Simulation summary

formula; system; method; remark; shift in adsorption energy vs. the clean surface (positive if weaker) [eV]
MoOCl4 adsorbed on Mo(110) with an B precoverage of 23.2 nm⁻²; slab cell with a surface area of 1.12 nm²; r2SCAN+rVV10//rev-vdW-DF2; "the same calculation in rev-vdW-DF2 missed its lab check on clean surfaces; an adsorbed state may be short-lived; it may split as it lands; it binds differently on the clean surface"; 4.42
HCOOH adsorbed on Ru(0001) precovered with 1.9 (Cp) per nm²; 1.59 nm² cell; r2SCAN+rVV10//rev-vdW-DF2; "the same calculation in rev-vdW-DF2 missed its lab check on clean surfaces; the clean surface's cell may differ in width"; 0.11